Calculated properties

| Formula | System | Functional | Remark | Total-energy change from initial to final state [eV] |
|---|---|---|---|---|
| a regular As-As bond near the interface of Al2O3 on As-terminated GaAs(001) | 1.5 Å into the GaAs from interface 2, the lower As-terminated (001) face of GaAs against Al2O3, total charge 0, reaction: As-As + H2O → As-OH + H-As | r²SCAN | one path at one site in one model; may include a change elsewhere in the stack; not checked against measurements | 1.14 |
| germanium dangling bond with two Si back-bonds and one Ge back-bond near the SiO2/Si0.75Ge0.25(001) interface, Si0.75Ge0.25 relaxed | 1.4 Å into the Si0.75Ge0.25 from interface 1, total charge 0, reaction: Ge• + H2O → Ge-OH + H | HSE | one path at one site in one model; the bonds that change differ from those named; the released atom ends up bonded, not free; the products have a lower arrangement; not checked against measurements | 0.81 |
| In dangling bond (back-bonded to two P and one O) near the HfO2/In-terminated InP(001) interface | 0.9 Å into the InP from interface 2, the lower cation-terminated (001) face of InP against HfO2, total charge +1, reaction: In-H → bare In + H in a nearby bond | r²SCAN | one path at one site in one model; the products have a lower arrangement; not checked against measurements | -0.34 |
| O vacancy near the amorphous La2O3/amorphous SiO2 interface | 2.4 Å into the amorphous La2O3 from interface 1, total charge 0, reaction: the O vacancy + H2 → 2 H on its cations | HISS | one path at one site in one model; the start was held apart, and is no minimum; a lower spin state wasn't relaxed; not checked against measurements | -1.82 |